DFT results

1. SnGeSe2, freestanding sheet: HSE06 (remark: doubtful: the k-points may have missed a band edge, or a crossing of bands) computed lowest direct band-gap energy E_dir 1.691 eV
2. trigonal Cd3SeTe2 in P3m1, No. 156, under 3 GPa pressure: SCAN computed lowest direct band-gap energy E_dir 0.733 eV
3. Cs6Se2ICl in P-6m2: PBE computed lowest direct band-gap energy E_dir 1.690 eV
4. rhombohedral BaTiO3 in R3m, +1% biaxial strain in the (0001) plane: GW (G0W0 from LDA) computed lowest direct band-gap energy E_dir 4.486 eV [lab value: unstrained BaTiO3 (P4mm): smallest direct gap 3.05 eV (298 K, optical absorption)]